rhombohedral YOBr (R3̄m); r²SCAN + SOC; SOC-induced valence-band spin splitting 0.00 meV; spin-splitting parameter α of the valence band 0.00 eV Å; conduction-band spin splitting 0.00 meV; spin-splitting parameter α of the conduction band 0.00 eV Å
orthorhombic Pt₆MgSc₅ (Immm); DFT-r2SCAN; unscreened free-carrier plasma energy ħω_p 5.95 eV; lowest bare plasma energy over all polarisations 5.53 eV; lowest plasmon energy ħω_pl 11.95 eV; −Re(ε)/Im(ε) at a wavelength of 633 nm 1.3; solar absorptivity of the opaque material 31 %; visible light transmittance of a 10 nm film 55 %